Calculated properties

The 99Ru Mössbauer effect in Ru2MoGe [No. 123] was studied in r2SCAN, where its ruthenium isomer shift referenced to metallic ruthenium equals -0.28 mm/s, its electric quadrupole interaction parameter eQV_zz for ruthenium equals 0.13 mm/s, its principal EFG component Vzz at the Ru site equals 1.63 ×10²¹ V/m² and its EFG asymmetry parameter η at the Ru site equals 0.00.
Within r2SCAN, the 99Ru Mössbauer effect in Y2Mn3RuGe4 [No. 115] is found to have a ruthenium isomer shift referenced to metallic ruthenium of -0.43 mm/s, an electric quadrupole interaction parameter eQV_zz for ruthenium of 0.00 mm/s, a principal EFG component Vzz at the Ru site of 0.057 ×10²¹ V/m² and an EFG asymmetry parameter η at the Ru site of 0.00.
The 99Ru Mössbauer spectrum of Ba3MgRu2O9 [P-3m1] was studied in r2SCAN, where its ruthenium isomer shift referenced to metallic ruthenium equals 0.00 mm/s, its electric quadrupole interaction parameter eQV_zz for ruthenium equals -0.05 mm/s, its principal EFG component Vzz at the Ru site equals -0.62 ×10²¹ V/m² and its EFG asymmetry parameter η at the Ru site equals 0.00.
The 99Ru Mössbauer effect in Fe5RuAl6 [No. 10] was studied in r2SCAN, where its ruthenium isomer shift referenced to metallic ruthenium equals -0.35 mm/s, its electric quadrupole interaction parameter eQV_zz for ruthenium equals -0.12 mm/s, its principal EFG component Vzz at the Ru site equals -1.50 ×10²¹ V/m² and its EFG asymmetry parameter η at the Ru site equals 0.47.
The 99Ru Mössbauer spectrum of RuPd2In3 [P4/mmm] was studied in r2SCAN, where its ruthenium isomer shift referenced to metallic ruthenium equals -0.79 mm/s, its electric quadrupole interaction parameter eQV_zz for ruthenium equals 0.21 mm/s, its principal EFG component Vzz at the Ru site equals 2.73 ×10²¹ V/m² and its EFG asymmetry parameter η at the Ru site equals 0.00.
Within r2SCAN, the 99Ru Mössbauer spectrum of La4RuPd3 [Pmm2] is found to have a ruthenium isomer shift referenced to metallic ruthenium of -0.10 mm/s, an electric quadrupole interaction parameter eQV_zz for ruthenium of 0.51 mm/s, a principal EFG component Vzz at the Ru site of 6.59 ×10²¹ V/m² and an EFG asymmetry parameter η at the Ru site of 0.93.
Within r2SCAN, the 99Ru Mössbauer effect in TaMnCoRu [No. 216] is found to have a ruthenium isomer shift referenced to metallic ruthenium of 0.04 mm/s and an electric quadrupole interaction parameter eQV_zz for ruthenium of 0.00 mm/s.
Within r2SCAN, the 99Ru Mössbauer spectrum of La9Ru4In5 [I4/mmm] is found to have a ruthenium isomer shift referenced to metallic ruthenium of -0.18 mm/s, an electric quadrupole interaction parameter eQV_zz for ruthenium of 1.63 mm/s, a principal EFG component Vzz at the Ru site of 21.0 ×10²¹ V/m² and an EFG asymmetry parameter η at the Ru site of 0.09.
The 99Ru Mössbauer effect in Y3RuRh2 [No. 65] was studied in r2SCAN, where its ruthenium isomer shift referenced to metallic ruthenium equals -0.19 mm/s and its electric quadrupole interaction parameter eQV_zz for ruthenium equals 0.06 mm/s.
The 99Ru Mössbauer effect in TaRuRhGa [No. 119] was studied in r2SCAN, where its ruthenium isomer shift referenced to metallic ruthenium equals -0.30 mm/s, its electric quadrupole interaction parameter eQV_zz for ruthenium equals 0.20 mm/s, its principal EFG component Vzz at the Ru site equals 2.64 ×10²¹ V/m² and its EFG asymmetry parameter η at the Ru site equals 0.00.
The 99Ru Mössbauer effect in La2Ru3Ir [No. 166] was studied in r2SCAN, where its ruthenium isomer shift referenced to metallic ruthenium equals 0.08 mm/s, its electric quadrupole interaction parameter eQV_zz for ruthenium equals -0.46 mm/s, its principal EFG component Vzz at the Ru site equals -5.89 ×10²¹ V/m² and its EFG asymmetry parameter η at the Ru site equals 0.22.
Within r2SCAN, the 99Ru Mössbauer spectrum of SrRu(BO3)2 [R-3] is found to have a ruthenium isomer shift referenced to metallic ruthenium of -0.30 mm/s, an electric quadrupole interaction parameter eQV_zz for ruthenium of 1.45 mm/s, a principal EFG component Vzz at the Ru site of 18.8 ×10²¹ V/m² and an EFG asymmetry parameter η at the Ru site of 0.26.
The 99Ru Mössbauer spectrum of RuRh4Ga5 [P4/mmm] was studied in r2SCAN, where its ruthenium isomer shift referenced to metallic ruthenium equals -0.62 mm/s, its electric quadrupole interaction parameter eQV_zz for ruthenium equals 0.31 mm/s, its principal EFG component Vzz at the Ru site equals 4.01 ×10²¹ V/m² and its EFG asymmetry parameter η at the Ru site equals 0.00.
Within r2SCAN, the 99Ru Mössbauer spectrum of ScTiRu2 [P4/mmm] is found to have a ruthenium isomer shift referenced to metallic ruthenium of -0.05 mm/s, an electric quadrupole interaction parameter eQV_zz for ruthenium of -0.10 mm/s, a principal EFG component Vzz at the Ru site of -1.26 ×10²¹ V/m² and an EFG asymmetry parameter η at the Ru site of 0.40.
Within r2SCAN, the 99Ru Mössbauer effect in CsRu2O8 [No. 166] is found to have a ruthenium isomer shift referenced to metallic ruthenium of 0.92 mm/s, an electric quadrupole interaction parameter eQV_zz for ruthenium of -0.17 mm/s, a principal EFG component Vzz at the Ru site of -2.22 ×10²¹ V/m² and an EFG asymmetry parameter η at the Ru site of 0.01.
Within r2SCAN, the 99Ru Mössbauer spectrum of MgTaCoRu [F-43m] is found to have a ruthenium isomer shift referenced to metallic ruthenium of -0.03 mm/s, an electric quadrupole interaction parameter eQV_zz for ruthenium of -0.01 mm/s, a principal EFG component Vzz at the Ru site of -0.107 ×10²¹ V/m² and an EFG asymmetry parameter η at the Ru site of 0.00.